CoNi in #12 by HSE → calculated bandgap energy 0.0 eV
GaBP2 in #156, +1.6% biaxial strain in the (11-20) plane, other dimensions held by GW (G₀W₀@r2SCAN) → calculated bandgap energy 1.0 eV
ordered Ge0.75Sn0.25Se0.5Te0.5 in #99, +1.6% uniaxial strain along [110], other dimensions held by WC → calculated bandgap energy 0.4 eV
hexagonal WC in #187, +0.75% biaxial strain in the (11-20) plane by HSEsol → calculated bandgap energy 0.0 eV [experimental value: unstrained WC (P-6m2): band gap 0 eV (a metal, no gap)]
ordered Ga0.4Sc0.6N in #12 by GGA-PBEsol → calculated bandgap energy 1.1 eV
NiAlAsSe in #160 by r²SCAN → calculated bandgap energy 0.0 eV
NbSn3S2Se6 in #10 by vdW-DF2 → calculated bandgap energy 0.0 eV
AuCu2Ag in #119 by LDA → calculated bandgap energy 0.0 eV